crystal	system	functional	remark	result
a-SiO2 (4.1 OH/nm²)	reaction OH* + iPrOH → OiPr* + H2O (iPrOH = isopropanol), A = 1.45 nm², P = 10 Pa	transition-state theory on HSE06-D3(BJ)//r2SCAN+rVV10	r2SCAN+rVV10 missed its lab check on sticking probabilities; one patch of a glass that a learned potential made; the slab has a lower form	Arrhenius activation energy of the reaction from the adsorbed state (250 °C) 1.48 eV; log10 of the rate constant of the reaction from the adsorbed state in s⁻¹ (250 °C) -2.8; log10 of the reverse rate constant in s⁻¹ (250 °C) 4.3; log10 of the reaction probability per collision (250 °C) -10.3
amorphous Si3N4 with 4.3 NH2 and 4.3 NH per nm²	reaction N-H* + MoOF4 → N-MoOF3* + HF, 1.16 nm² cell, gas at 10 Pa	transition-state theory on rev-vdW-DF2//r2SCAN+rVV10	this method missed its lab check on sticking probabilities; an electron probably moves on adsorption; its edge-sharing tetrahedra may be unusually reactive; one patch of a glass that a learned potential made; the slab has a lower form; with estimated vibrations	Arrhenius activation energy of the reaction from the adsorbed state (250 °C) 0.70 eV; log10 of the rate constant of the reaction from the adsorbed state in s⁻¹ (250 °C) 7.4
amorphous HfO2 with 6.7 OH per nm²	reaction O-H* + Hf(NMe2)4 → O-Hf(NMe2)3* + HNMe2 (Hf(NMe2)4 = tetrakis(dimethylamido)hafnium) at a full inhibitor layer of trichloro(propyl)silane (bound by Si(nPr)Cl3 + H* → SiC3H7Cl2* + HCl; 2.5 per nm²), 1.19 nm² cell, gas at 10 Pa	transition-state theory on HSE06-D3(BJ)//r2SCAN+rVV10	not checked against measurements; a higher saddle may lie on the way; a surface atom is drawn up, over an unknown barrier; an unconfirmed saddle; one patch of a glass that a learned potential made; with estimated vibrations	Arrhenius activation energy of the reaction from the adsorbed state (250 °C) 1.91 eV; log10 of the rate constant of the reaction from the adsorbed state in s⁻¹ (250 °C) -9.8; log10 of the reaction probability per collision (250 °C) -20.9
bare (110) face of tungsten	reaction C3H9Si* + H2O → C3H10Si + OH* at a full inhibitor layer of chlorotrimethylsilane (bound by SiMe3Cl → SiC3H9* + Cl*; 2.0 per nm²), A = 1.48 nm², P = 10 Pa	transition-state theory on optB88-vdW//r2SCAN+rVV10	r2SCAN+rVV10 missed its lab check on layers' densities and losses; includes a rearrangement of the surface; the products lie above the transition state	Arrhenius activation energy of the reaction from the adsorbed state (250 °C) 0.29 eV; log10 of the rate constant of the reaction from the adsorbed state in s⁻¹ (250 °C) 9.9
a-Al2O3 (7.2 OH/nm²)	reaction O-H* + MoO2Cl2 → O-MoO2Cl* + HCl at a full inhibitor layer of butylamine (bound by BuNH2 + OH* → C4H10N* + H2O; 3.6 per nm²), A = 1.11 nm², P = 10 Pa	transition-state theory on optB88-vdW//r2SCAN+rVV10	not checked against measurements; an unconfirmed saddle; one patch of a glass that a learned potential made; the slab has a lower form; with estimated vibrations	Arrhenius activation energy of the reaction from the adsorbed state (400 °C) 0.69 eV; log10 of the rate constant of the reaction from the adsorbed state in s⁻¹ (400 °C) 8.0; log10 of the reverse rate constant in s⁻¹ (400 °C) 11.7; log10 of the reaction probability per collision (400 °C) -2.4
bare (0001) face of ruthenium	reaction phenol → OPh* + H* (by O-H scission), A = 1.01 nm², P = 10 Pa	transition-state theory on rev-vdW-DF2//r2SCAN+rVV10	this method missed its lab check on sticking probabilities	Arrhenius activation energy of the reaction from the adsorbed state (250 °C) 0.20 eV; log10 of the rate constant of the reaction from the adsorbed state in s⁻¹ (250 °C) 10.8; log10 of the reverse rate constant in s⁻¹ (250 °C) 3.0; log10 of the reaction probability per collision (250 °C) 0.0
native copper oxide modeled as Cu2O(100) with 5.6 bridging OH nm⁻²	reaction C5H7O2* + H2 → Hacac + H* at a full inhibitor layer of acetylacetone (enol) (bound by Hacac + OH* → C5H7O2* + H2O; 2.8 per nm²), A = 1.43 nm², P = 10 Pa	transition-state theory on HSE06-D3(BJ)//r2SCAN+rVV10	r2SCAN+rVV10 missed its lab check on layers' densities and losses; a higher saddle may lie on the way	Arrhenius activation energy of the reaction from the adsorbed state (250 °C) 0.97 eV; log10 of the rate constant of the reaction from the adsorbed state in s⁻¹ (250 °C) 0.8; log10 of the reverse rate constant in s⁻¹ (250 °C) 3.3; log10 of the reaction probability per collision (250 °C) -11.7